First-principles data

Q: What does PBEsol give for a substitutional As impurity at the Si site (next to 3 Co and 6 Zr) in ZrCoSi in P2_1/m, no. 11 (1 in 12) (remark: doubtful: the average over energy may be far from the value at the Fermi level itself, and can even change the other way)?
A: The density of states within about 0.4 eV of the Fermi level is 0.722 states/eV per atom.

Task: estimate the PBEsol+D3(BJ) result for a (001) film of CuBiO3 (about 13 Å thick (on the ordered crystal's own axes), with Sb for the outermost Bi).
Answer: ionization energy 6.0 eV

Q: What does PBEsol give for Ni2Ge3O8 in C2/m?
A: The net moment is 0.3 μB/atom.

Q: What does HSE12s give for a (11-20) slab of YScO2 in R-3m, no. 166 (10.6 Å film)?
A: The work function is 2.4 eV.

Q: What does TM give for Ru substituting for Fe in FeIr7 in I4/mmm (1 in 4)?
A: The density of states within about 0.4 eV of the Fermi level is 0.904 states/eV per atom, the spin polarisation near the Fermi level is 1.51 % and the largest spin moment on one atom is 2.916 μB.

Q: What does SevenNet-0 (machine-learned potential) give for YSnSbO6 in P-31m, no. 162?
A: The bulk modulus is 114 GPa.

Q: What does HSE06 give for a (100) slab of In4AlP3Sb2 in I-4m2, no. 119 (4.3 Å film)?
A: The mean distance to the nearest neighbour is 2.530 Å, the distance between the film's outermost nuclei is 3.919 Å and the shortest distance between two atoms is 2.476 Å.

Q: What does r²SCAN give for a substitutional Cl impurity at the Se site (site 1 of 2) in YSc2In3Se6 in C2/m, no. 12 (1 in 18)?
A: The computed gap between filled and empty levels is 0.000 eV.